Computed values

[hybrid DFT (HSE06)] Ba2SnTe3 (space group No. 15), (001) slab, 9.0-Å-thick slab: surface energy = 0.27 J/m2
[rVV10] BaTeSe2 (space group No. 15), (001) slab, 7.2-Å-thick slab (remark: doubtful: it includes the strain energy of another functional's geometry): surface energy = 0.38 J/m2
[PET-MAD-S 1.6 (machine-learned potential)] Ta2MoSi2C5 (space group P3m1): elastic constant C44 = 66.55 GPa, Poisson's ratio (Hill average) = 0.316
[MACE-MPA-0 (machine-learned potential)] Fe4Co (space group No. 69): volume = 11.8 Å³/atom
[DFT (LDA)] Sc2CoIn (space group No. 123): net magnetic moment = 0.09 μB/atom
[DFT-PBEsol] SrMgCuF8 (space group No. 8): onset of strong absorption (10 per μm) = 0.938 eV, refractive index at 589 nm = 1.111, refractive index at 193 nm = 1.317, extinction coefficient at 193 nm = 0.000
[hybrid DFT (HSE06)] LiPoO2Br (space group No. 11), (010) slab, 6.1-Å-thick slab: calculated smallest direct gap = 4.008 eV
[DFT (r2SCAN)] BaMg2As2 (space group I4/mmm), (100) surface, 4.3 Å film: electron affinity = 2.27 eV